Ti4ZnO2 (space group Cmcm) was studied in r2SCAN, where its enthalpy of formation equals -1.68 eV per atom.
YAgCr2O8 (space group I-4) was studied in r2SCAN, where its theoretical VBM–CBM gap equals 1.44 eV.
Within r2SCAN with the coupling to phonons, CoNiSi4 (space group P4/mmm) is found to have a Sommerfeld constant from r2SCAN with any spin-orbit coupling correction included of 2.98 mJ/(mol K²).
Within r2SCAN, CaTb2S4 (space group Fd-3m) is found to have a volume of 27.3 A^3/atom.
Ti3Pt2Zn (space group P-3m1) was studied in r2SCAN, where its net magnetic moment μ equals 0.00 μ_B/atom.
Within r2SCAN, Mn2Pd5Cu (space group I4/mmm) is found to have a D_calc of 10.15 g cm⁻³, an energy relative to competing phases of 21 meV per atom, a cohesive energy E_c of 4.21 eV per atom and a DOS at the Fermi level of 0.53 per eV per atom.
cesium lithium chromate (space group P2_1/c) was studied in r2SCAN, where its enthalpy of formation equals -2.17 eV per atom.
Within r2SCAN+rVV10, RbK2Ag3As2 (space group R-3m) is found to have a volume of 27.4 A^3/atom.
Within strained cells' levels (r2SCAN, without spin-orbit coupling), Y3Au3Sb4 (space group I-43d) is found to have a conduction-band deformation potential of 1.2 eV.
a rock-salt tin monotelluride(100) slab was studied in r2SCAN+rVV10, where its surface energy equals 0.35 J m⁻².
TiSn2O4 (space group P42/mbc) (temperature: 300) was studied in Boltzmann equation in the hybrid HSE06, where its mean ratio of phonon linewidth to phonon frequency at room temperature from the Boltzmann equation with HSE06 force constants equals 9.20 %.
Na5AsSe4Br2 (space group Amm2) (gap: G0W0, wavelength: 589, thickness: 500) was studied in G₀W₀@r2SCAN, where its theoretical G0W0 band gap used for the scissor correction of the spectrum equals 3.14 eV.
In3AlBi4 (space group P-43m) was studied in HSE06, where its net magnetic moment μ equals 0.00 μ_B/atom.
TaW5 (space group Cmmm) was studied in r2SCAN, where its E_p,mid/E_p,max of the three principal plasma energies equals 1, its total solar absorptance of a smooth, flat surface equals 38 %, its luminous transmittance in daylight (10 nm film) equals 20 %, its −Re(ε)/Im(ε) at a wavelength of 633 nm equals 0.04, its reflectance at 633 nm equals 57 % and its reflectivity difference ΔR between polarisations at λ = 633 nm equals 1 points.
Within r2SCAN, MgVF5 (space group C2/c) is found to have an enthalpy of formation of -3.50 eV per atom.
Zn4OS3 (space group P-43m) was studied in r2SCAN, where its bulk modulus B equals 91 GPa.
a Lu2WO6(11-1) slab (space group P2/c) was studied in r2SCAN, where its surface energy equals 1.20 J m⁻².
Within r2SCAN+rVV10, from the optical spectrum, V5Te8 (space group C2/m) is found to have a plasma frequency of the conduction electrons of 1.17 eV.
Within r2SCAN, Sr2Au3Zn2 (space group Cmcm) is found to have a volume of 23.2 A^3/atom.
Nd2CoC (space group Immm) was studied in r2SCAN, where its enthalpy of formation equals -0.19 eV per atom.
Within HSEsol, MgCd7Te8 (space group F-43m) is found to have a volume of 34.0 A^3/atom.
RhBiSb (space group P2_1/c) was studied in vdW-DF-cx, where its enthalpy of formation equals -0.32 eV per atom.
Bi2MnScO6 (space group C2/c) was studied in r2SCAN+U, where its theoretical VBM–CBM gap equals 1.91 eV.
NbV2C (space group Cmcm) was studied in r2SCAN, where its rms Fermi velocity equals 4.20 10⁵ m/s.